Crystal  Space group  Case  Method  Result
H3CO–Si–Si–F surface dimer  -  -  VASP (PBE, initial state)  Si 2p shift of the right atom 0.73 eV
AcPd2Si2  I4/mmm  (103) surface  RPBE  adsorption energy of H by RPBE -0.32 eV; adsorption energy of CO by RPBE -0.91 eV; adsorption energy of H less that of CO by RPBE 0.58 eV
LaAuAl4Ge2  R-3m  -  r²SCAN  density 5.87 g/cm³; energy above competing phases -12 meV/atom; cohesive energy 4.23 eV/atom; states at Fermi level 0.20 per eV per atom
Mg2AlO2(BO3)  P2/m  -  r²SCAN  volume 8.9 Å³/atom